The reaction CHO2* + H2O → HCOOH + OH* at a full inhibitor layer of HCOOH (bound by HCOOH → CHO2* + ½ H2; 7.6 per nm²) on clean Ru(0001) (1.57 nm² cell, gas at 10 Pa) was studied in transition-state theory on rev-vdW-DF2//r²SCAN+rVV10 (remark: r2SCAN+rVV10 missed its lab check on layers' densities and losses), where its Arrhenius activation energy at 250 °C, relative to the adsorbed state equals 1.76 eV, its log10 k_fwd (k_fwd in s⁻¹, adsorbed reactant) at 250 °C equals -3.8 and its log10 of the fraction of impinging molecules that react at 250 °C equals -14.1.